Computed values

the study of doping limits (r2SCAN, against HSE06's band edges) run on zinc diarsenide [P43212] finished: n-type doping limit (E_CBM − EF) = -0.09 eV, p-type doping limit above the VBM = -0.29 eV
the study of doping limits (r2SCAN, against HSE06's band edges) run on MgTi2O2(PO4)2 [P21/c] finished: n-type doping limit (E_CBM − EF) = 0.34 eV, p-type doping limit above the VBM = 1.89 eV
the study of doping limits (r2SCAN, against HSE06's band edges) run on RbTaB2O6 [Pmn21] finished: n-type doping limit (E_CBM − EF) = 0.24 eV
the study of doping limits (r2SCAN, against HSE06's band edges) run on magnesium tin oxide (MgSn2O5) [Cmcm] finished: n-type doping limit (E_CBM − EF) = -0.59 eV, p-type doping limit above the VBM = 1.73 eV
the study of doping limits (r2SCAN+rVV10, against HSE06's band edges) run on Pb3Te2Se [P-3m1] finished: n-type doping limit (E_CBM − EF) = -0.03 eV
the study of doping limits (r2SCAN, against HSE06's band edges) run on Ga11O15N [P1] finished: n-type doping limit (E_CBM − EF) = -0.03 eV, p-type doping limit above the VBM = 3.23 eV
the study of doping limits (r2SCAN, against HSE06's band edges) run on barium strontium titanium oxide (Ba7SrTi8O24) [I4mm] finished: n-type doping limit (E_CBM − EF) = -0.93 eV, p-type doping limit above the VBM = 0.95 eV
the study of doping limits (r2SCAN+rVV10, against HSE06's band edges) run on stannite-type CuZn2GaSe4 finished: n-type doping limit (E_CBM − EF) = 0.65 eV, p-type doping limit above the VBM = 0.23 eV
the study of doping limits (r2SCAN, against HSE06's band edges) run on Ba2BiGa11O20 [Cm] finished: n-type doping limit (E_CBM − EF) = 1.42 eV
the study of doping limits (r2SCAN, against HSE06's band edges) run on InSbS3 [Pnma] finished: n-type doping limit (E_CBM − EF) = 0.26 eV, p-type doping limit above the VBM = 0.80 eV, minimum of the electron and hole doping limits = 0.26 eV
the study of doping limits (r2SCAN+rVV10, against HSE06's band edges) run on Hg3BeTe4 [P-43m] finished: n-type doping limit (E_CBM − EF) = 0.11 eV, p-type doping limit above the VBM = -0.43 eV
the study of doping limits (r2SCAN, against HSE06's band edges) run on silver zirconium telluride (Ag2ZrTe3) [C2/m] finished: n-type doping limit (E_CBM − EF) = 0.32 eV, p-type doping limit above the VBM = 0.16 eV